First-principles data

Compound, Case, Method, Remark, Hf 4f7/2 binding energy shift relative to Hf bonded to 4 Br in gas-phase HfBr4 [eV]
OH-terminated amorphous HfO2 (6.7 OH nm⁻²), "Hf atom (bonded to 4 Br, and to 2 O of the surface) of intact adsorbed HfBr4, adsorption density 0.84 nm⁻²", PBEsol ΔSCF on r2SCAN+rVV10 geometries, "not checked against measurements; one small patch, and a learned potential made the glass; less sure for a transition metal in a compound", -2.33